DFT results

shorted SrIrO₃(001)/PbTiO₃(001)/SrIrO₃(001) MFM stack (tetragonal P4mm ferroelectric, SrO electrode termination), 17 cation planes thick, ending in TiO2, cubic perovskite SrIrO3 strained to fit the film, abrupt single-domain model, planes counted from the interface that the polarization points away from | r²SCAN+rVV10 (remark: not checked against measurements) | out-of-plane polar cation-anion offset in cation plane 13: 0.20 Å | out-of-plane polar cation-anion offset in cation plane 14: 0.24 Å | out-of-plane polar cation-anion offset in cation plane 15: 0.20 Å | out-of-plane polar cation-anion offset in cation plane 16: 0.24 Å | out-of-plane polar cation-anion offset in cation plane 17: 0.17 Å
a shorted capacitor of tetragonal (P4mm) PbTiO3 (001) between TiN(001) electrodes, 16 cation planes thick, ending in TiO2 below and PbO above, rock-salt TiN strained to fit the film, abrupt single-domain model, polarized away from the top interface, planes counted from the interface that the polarization points away from | r²SCAN+rVV10 (remark: not checked against measurements; the electrode is strained by up to 8.1%) | out-of-plane polar cation-anion offset in cation plane 13: 0.31 Å | out-of-plane polar cation-anion offset in cation plane 14: 0.21 Å | out-of-plane polar cation-anion offset in cation plane 15: 0.23 Å | out-of-plane polar cation-anion offset in cation plane 16: 0.09 Å
shorted SrRuO₃(001)/PbTiO₃(001)/SrRuO₃(001) MFM stack (tetragonal P4mm ferroelectric, SrO electrode termination), 21 cation planes thick, ending in TiO2, cubic perovskite SrRuO3 strained to fit the film, abrupt single-domain model, planes counted from the interface that the polarization points away from | r²SCAN+rVV10 (remark: not checked against measurements) | out-of-plane polar cation-anion offset in cation plane 13: 0.19 Å | out-of-plane polar cation-anion offset in cation plane 14: 0.23 Å | out-of-plane polar cation-anion offset in cation plane 15: 0.19 Å | out-of-plane polar cation-anion offset in cation plane 16: 0.23 Å | out-of-plane polar cation-anion offset in cation plane 17: 0.19 Å | out-of-plane polar cation-anion offset in cation plane 18: 0.23 Å
a shorted capacitor of tetragonal (P4mm) BaTiO3 (001) between RuO2-ended SrRuO3(001) electrodes, 17 cation planes thick, ending in BaO, at -1% biaxial strain, cubic perovskite SrRuO3 strained to fit the film, abrupt single-domain model, planes counted from the interface that the polarization points away from | r²SCAN+rVV10 (remark: not checked against measurements) | out-of-plane polar cation-anion offset in cation plane 13: 0.09 Å | out-of-plane polar cation-anion offset in cation plane 14: 0.12 Å | out-of-plane polar cation-anion offset in cation plane 15: 0.09 Å | out-of-plane polar cation-anion offset in cation plane 16: 0.10 Å | out-of-plane polar cation-anion offset in cation plane 17: 0.12 Å
T-phase (P4mm) PbTiO₃ (001) layer between two grounded Pt (001) contacts, 17 cation planes thick, ending in TiO2, fcc Pt strained to fit the film, abrupt single-domain model, with Hf in place of all the outermost cations at its top interface, polarized away from the top interface, planes counted from the interface that the polarization points away from | r²SCAN+rVV10 (remark: not checked against measurements) | out-of-plane polar cation-anion offset in cation plane 13: 0.34 Å | out-of-plane polar cation-anion offset in cation plane 14: 0.47 Å | out-of-plane polar cation-anion offset in cation plane 15: 0.35 Å | out-of-plane polar cation-anion offset in cation plane 16: 0.44 Å | out-of-plane polar cation-anion offset in cation plane 17: 0.43 Å
a shorted capacitor of tetragonal (P4mm) BaTiO3 (001) between Pd(001) electrodes, 16 cation planes thick, ending in TiO2 below and BaO above, fcc Pd strained to fit the film, abrupt single-domain model, polarized toward the top interface, planes counted from the interface that the polarization points away from | r²SCAN+rVV10 (remark: not checked against measurements) | out-of-plane polar cation-anion offset in cation plane 13: 0.15 Å | out-of-plane polar cation-anion offset in cation plane 14: 0.14 Å | out-of-plane polar cation-anion offset in cation plane 15: 0.14 Å | out-of-plane polar cation-anion offset in cation plane 16: 0.15 Å
T-phase (P4mm) KNbO₃ (001) layer between two grounded Pt (001) contacts, 17 cation planes thick, ending in NbO2, fcc Pt strained to fit the film, abrupt single-domain model, planes counted from the interface that the polarization points away from | r²SCAN+rVV10 (remark: not checked against measurements) | out-of-plane polar cation-anion offset in cation plane 13: 0.11 Å | out-of-plane polar cation-anion offset in cation plane 14: 0.06 Å | out-of-plane polar cation-anion offset in cation plane 15: 0.09 Å | out-of-plane polar cation-anion offset in cation plane 16: 0.01 Å | out-of-plane polar cation-anion offset in cation plane 17: 0.15 Å
shorted TiC/KNbO₃/TiC ferroelectric capacitor (tetragonal P4mm film, all layers (001)-oriented), 16 cation planes thick, ending in NbO2 below and KO above, rock-salt TiC strained to fit the film, abrupt single-domain model, polarized toward the top interface, planes counted from the interface that the polarization points away from | r²SCAN+rVV10 (remark: not checked against measurements; the electrode is strained by up to 8.1%) | out-of-plane polar cation-anion offset in cation plane 13: 0.08 Å | out-of-plane polar cation-anion offset in cation plane 14: 0.03 Å | out-of-plane polar cation-anion offset in cation plane 15: 0.06 Å | out-of-plane polar cation-anion offset in cation plane 16: -0.13 Å